DFT results

HSE06 + one-dimensional multiphonon theory predicts that a Co_Ti center in anatase TiO2 (net magnetization 4 μB (q = -1), 3 μB (q = -2)) (remark: such values missed their lab check badly, and real capture can be far faster) has a direct multiphonon capture cross-section at 300 K (electron capture at charge -1) of 1.1e-16 cm², a direct multiphonon capture cross-section at 150 K (electron capture at charge -1) of 7.9e-17 cm², a direct multiphonon capture cross-section at 450 K (electron capture at charge -1) of 1.4e-16 cm², a direct multiphonon capture coefficient at 300 K (electron capture at charge -1) of 1.4e-09 cm³/s and an activation energy of the capture cross-section near 300 K (electron capture at charge -1) of 0.01 eV. r2SCAN gives a Zn atom (neighbours O at 1.94, 1.98 and 1.99 Å; H at 1.64 Å; nearest metal Zn at 2.80 Å; 1.64 Å from the defect) at an O vacancy holding one H (charge -1; as H on metal; the missing O was bonded to 1 In and 3 Zn; nearest metals Zn at 1.9 Å, Zn at 2.0 Å, Zn at 2.1 Å, In at 2.2 Å and Zn at 3.1 Å) in a-In-Zn-O (cation ratio In:Zn = 1:3) (remark: such values missed their lab check; a learned potential made the glass; it may ionize in a larger cell; metals trap two of the electrons, and in HSE06 such forms are almost never as stable as charge +1) a quadrupole coupling C_Q of ⁶⁷Zn of -15.2 MHz and a field-gradient asymmetry η of 0.17. r2SCAN+rVV10 predicts that the band of the symmetric C-H stretch of CH3 bonded to Si (the lower in wavenumber of 2 such; one mode per cell) at the reacting site after the step O-H* + HfCl4 → O-HfCl3* + HCl on α-cristobalite SiO2(101) with 2.4 trimethylsilyl-capped oxygen atoms and 2.4 OH groups per nm² (supercell cross-section 1.6 nm²) (remark: not checked against measurements; one of several forms of this termination; the product may have lower forms) has an infrared intensity (per cell, field normal to the surface) of 0.3 km/mol. r2SCAN ΔSCF on r2SCAN+rVV10 geometries predicts that an I atom (bonded to 2 Zr of the surface) of reacted TiI4 (split into I3Ti (on O and Zr) and I (on Zr)) on clean m-ZrO2(-111) (coverage 0.75 × 10¹⁴ cm⁻²) (remark: its lab check passed, but had no case like this; other products may be lower) has a core-level I 3d5/2 binding energy (from the vacuum level of the adsorbate-free surface, calibrated to one measured line) of 623.87 eV. PBEsol on HSE06 geometries gives an N vacancy (charge +2; spin moment 1 μB; 5.8 Å into the Al0.25Ga0.75N from the interface at the N face (000-1) of Al0.25Ga0.75N; nearest its centre are Ga at 2.1 Å, Al at 2.1 Å and Ga at 2.2 Å) in a stack of slab of Al0.25Ga0.75N with Si3N4-covered polar faces (remark: atoms' shifts narrowly missed their lab check; one small model of the interface) an initial-state Ga 2p binding-energy shift caused by the defect (one atom 2.1 Å from the defect's centre) of 1.29 eV, an initial-state Al 2p binding-energy shift caused by the defect (one atom 2.1 Å from the defect's centre) of 1.37 eV, an initial-state Ga 2p binding-energy shift caused by the defect (one atom 2.2 Å from the defect's centre) of 1.28 eV, an initial-state Al 2p binding-energy shift caused by the defect (one atom 2.6 Å from the defect's centre) of 0.72 eV, an initial-state N 1s binding-energy shift caused by the defect (mean over 2 atoms 3.1 Å from the defect's centre, the 3rd highest in value of 3 sorts there) of 0.69 eV and an initial-state N 1s binding-energy shift caused by the defect (mean over 3 atoms 3.1 Å from the defect's centre, the 2nd highest in value of 3 sorts there) of 0.83 eV. r2SCAN+rVV10 gives Mn on W's site beside O on Se's site in free-standing monolayer 2H-WSe2 (remark: such values missed their lab check) a transition level above valence band (+1/0) of 0.09 eV, a transition level below conduction band (+1/0) of 1.61 eV, a transition level relative to the vacuum level (+1/0) of -5.25 eV, a transition level above valence band (0/-1) of 1.19 eV, a transition level below conduction band (0/-1) of 0.51 eV and a transition level relative to the vacuum level (0/-1) of -4.15 eV. r2SCAN+rVV10 gives wurtzite ZnS with 16.7% Mg on the cation sublattice (unstressed, disorder represented by a single Zn40Mg8S48 quasirandom cell) (remark: the same calculation in HSE06 missed its lab check) a computed band gap (counting any defect levels) of 2.95 eV. ωB97M-V/SMD//B3LYP-D4 gives the second saddle point for aqueous scission of the Si-N bond in Si(NH2)(OH)2-NH2 by HF in the presence of HCl (silicon nitride cluster model) (3 further explicit waters, etchant at 1 mol/L, its parts already together, associative path; at this point: 2 H transfers) a Si-N Wiberg bond order (bond to the leaving group) of 0.43, an intrinsic atomic orbital charge on the central Si of 1.86 e and an intrinsic atomic orbital charge on the leaving N of -0.78 e. r2SCAN+rVV10 on rev-vdW-DF2 geometries gives an ordered monolayer of the sulfonic acid C12H26O3S (R-SO3H → RSO3* + H*, R = dodecyl, H* on a surface anion) on bare RuO2(110) (3.4 molecules per nm², 2 per cell) (remark: not checked against measurements; r2SCAN+rVV10's magnetism here may be an artefact; without spin, though the layer may be magnetic) a reaction energy per molecule (from the uncoated surface and the gas, negative if favourable) of -3.73 eV. HSE06 on r2SCAN geometries predicts that a Ga atom (bonded to 4 O; 2.77 Å from the defect) at an O vacancy with one H 2.0 Å away (charge -1; as H on metal; the missing O was bonded to 1 In and 2 Ga; the metals nearest to the vacant site are Ga at 1.5 Å, In at 1.6 Å, Ga at 2.3 Å, Ga at 3.3 Å and Zn at 3.6 Å) in amorphous indium gallium zinc oxide with an atomic ratio of In:Ga:Zn = 1:4:1 (remark: such values missed their lab check; a learned potential made the glass; metals trap two of the electrons, and in HSE06 such forms are almost never as stable as charge +1) has a quadrupole coupling C_Q of ⁷¹Ga of 16.8 MHz. ωB97X-D3(BJ) predicts that the homogeneous gas reaction in which RhCl3 oxidatively adds Si2H6 to afford Rh(SiH3)2Cl3 (remark: a ground state's spin is unsure; a species has a lower, rearranged form; an atom bridges the metal and another atom in the product; a species is a high-lying triplet, not what would really form) has a reaction entropy at 298 K and 1 bar of -152.2 J/(mol K) and a zero-point contribution to the reaction enthalpy of 9.8 kJ/mol. r2SCAN+rVV10 gives the etch step *SnF2 + HF(g) → *SnF2-F + H (on 1 O) (HF splitting its H-F bond; once the site has reacted with 2 HF) on pristine (110) facet of rutile-phase SnO2 (supercell cross-section 1.29 nm²) (remark: sensitive to the slab's thickness) a length of the new Sn-F bond in the product of 2.05 Å. ωB97M-V/C-PCM//B3LYP-D4 gives the aqueous cleavage of the Si-O bond of Si(OH)3-OAl(OH)3⁻ (a cluster model of a silicate of Al) by acid hydrolysis with H3O⁺ (extra explicit waters: 3, etchant: 1 M, mechanism: associative) (remark: this method missed its lab check; includes the metal's uptake of water; the metal may hold too few waters; forms with a further bridge, which can be much lower, were left out) a Gibbs energy of the intermediate relative to the separated reactants (adduct, 25 °C) of 27.7 kJ/mol, a Gibbs energy of the second transition state relative to the separated reactants (Si-O breaks and 2 H transfers, 25 °C) of 50.0 kJ/mol and a Gibbs energy of the product complex relative to the separated reactants (25 °C) of -12.3 kJ/mol. PBE0-D3(BJ) on r2SCAN+rVV10 geometries predicts that the reaction P=O + H2 → P(H)-OH of one molecule with one P=O bond in amorphous Si28B6P4O75 (BPSG, 3 B : 2 P : 14 Si) (minimum over the sampled bonds of this type) (remark: the same calculation in r2SCAN+rVV10 missed its lab check on reaction energies; the glass is a bond-switching model) has a reaction energy (from the free gas and the empty glass, negative if favourable) of 0.23 eV. HSE06 ΔSCF on r2SCAN geometries gives W_Hf-C_O in HfZrO4 [Pc] (polar orthorhombic phase, Hf and Zr in alternate (001) planes, charge 0, on the O site with 2 Hf at 2.04 to 2.13 Å and 1 Zr at 2.17 Å, atom: W with 1 C at 1.78 Å and 6 O at 2.03 to 2.44 Å, part of the defect) (remark: such values missed their lab check, which had only other elements) a core-level W 4f binding-energy shift (relative to W on Hf's site at charge +2) of -3.25 eV. HSE06 on r2SCAN geometries gives C on Si's site at the Si core of the basal 90° Shockley partial in SiC [P6_3mc] (4H polytype, Burgers vector 1/3⟨1-100⟩, line along ⟨11-20⟩, glide plane (0001), core structure: glide set, with the single-period reconstruction, one defect per 12.3 Å of line) (remark: the same calculation in r2SCAN missed its lab check in Si) a binding energy to the dislocation (positive if they attract, Fermi level 0.76 eV above the valence band) of 2.21 eV and a binding energy to the dislocation (positive if they attract, Fermi level 2.61 eV above the valence band) of 1.27 eV.